compound, space group, system, theory, remark, result
FeNi (11-20), "P-6m2, #187", slab thickness = 4.9 Å, GGA-PBEsol, -, work function 4.4 eV
Nb3S3Se4TeW, "Cm, #8", -, DFT-LDA, -, volume 21 Å³ per atom
MoS2Se2Ti, "P-6m2, #187", -, r²SCAN, doubtful, density of states within about 0.4 eV of the Fermi level 0.359 states/eV per atom
ClCsIRb (11-20), "R3m, #160", slab thickness = 10.2 Å, LAK, -, electron affinity 1.5 eV